Simulation summary

When LiVO2 [No. 141] (+1.2% uniaxial strain along [110]) is calculated with PBE, the cell volume per atom is 8.9 Å^3/atom. When CsAuSe [No. 63] (+3.6% uniaxial strain along [100]) is calculated with GW (G₀W₀@PBE), the computed band gap Eg is 3.08 eV. When Hf2PtNiSi2 [No. 11] is calculated with PBEsol, the cell volume per atom is 15.0 Å^3/atom. When Y3Sc2InN6 [No. 8] is calculated with PBEsol, the cell volume per atom is 13.0 Å^3/atom.